DFT results

We ran AM05 on a neutral vacant Ta site in CrMo$_{2}$TaN$_{4}$ (P$\bar{6}$m2, no. 187) (32-atom cell, chemical potentials of the pure elements) (remark: doubtful: it includes the strain energy of another functional's geometry) and found that its formation energy E$_{f}$ is 3.4 eV.
When the neutral B self-interstitial in Ga$_{2}$BAs$_{3}$ (P3m1, no. 156) (24-atom cell, chemical potentials of the pure elements) is calculated with rSCAN (remark: doubtful: it includes the strain energy of another functional's geometry), the formation energy E$_{f}$ is 2.3 eV.
When a neutral Cu vacancy (6-fold site) in LuCu5 (F-43m) (24-atom cell, Cu-rich) is calculated with GGA-PBE, the formation energy E$_{f}$ is 1.0 eV.
We ran SevenNet-0+D3(BJ) (machine-learned potential) on the neutral S self-interstitial in ZrHfS$_{4}$ (P$\bar{3}$m1, no. 164) (36-atom cell, chemical potentials of the pure elements) and found that its formation energy E$_{f}$ is 1.0 eV.